formula & space group & theory & remark & formation energy from the elements [eV per atom] \\
\hline
Sc5Al3N8 & P4mm & r2SCAN+rVV10 & - & -1.87 \\
HfZr4C5 & I4/mmm & hybrid DFT (HSE06) & doubtful: it includes the strain energy of another functional's geometry & -1.02 \\